PdAuF4 (010) surface (space group C2/c, #15), terminated by 2 F, with 2 Au beneath and, on the other side, Pd-terminated, with 2 F beneath
functional: r2SCAN meta-GGA
mean surface energy: 0.45 J/m²
mean tensile surface stress averaged over directions: -0.1 N/m

1T-PtTe2, dilute-limit Mn incorporation
functional: r2SCAN+rVV10
remark: it replaces Pt; with a chemical potential of -1.28 eV for the replaced atom
heat of solution from its element: -1.07 eV

Co21Ga0.5Ti1.5B6 (space group Fm-3m), random alloy
functional: r2SCAN meta-GGA
mixing energy: -0.4 meV/atom
interaction parameter: -0.033 eV per shared site
net spin moment: 0.90 μB/atom
density: 8.29 g/cm³
volume above Vegard's law: 0.0 %

BiAs (space group R3m, #160)
functional: r2SCAN+rVV10
nearest neighbours (Bi–As): 2.82 Å

PdS2 (space group P21/c)
functional: HSE06 hybrid DFT
computed layer band gap: 2.25 eV

TaNbC (01-11) surface (space group P3m1, #156), Ta-terminated, with C beneath
functional: r2SCAN meta-GGA
work function: 4.45 eV

Ca2SeCl2 (space group R-3m)
functional: r2SCAN+rVV10
layer electron affinity: 2.96 eV
layer thickness between outermost nuclei: 6.20 Å
layer strain when freed: 0.0 %
layer spacing in the crystal: 9.11 Å
shortest contact between layers: 3.77 Å

BaPtGa3 (001) surface (space group I4mm, #107), terminated by a half-occupied layer of Ba, with Ga beneath
functional: r2SCAN meta-GGA
work function: 1.94 eV